Calculated properties

Calculations on hexagonal zirconium monosilicide (space group P6$_{3}$/mmc, hexagonal) (+1.6% equibiaxial strain in (0001), other strain components zero) with DFT (LDA) (remark: doubtful: the k-mesh, or the interpolation on it, may be too coarse) yield a D(E) averaged from about 0.2 eV below to about 0.2 eV above E$_{F}$ of 0.349 states/eV per atom and a ⟨v$_{F}$⟩ of 4.087 10⁵ m/s.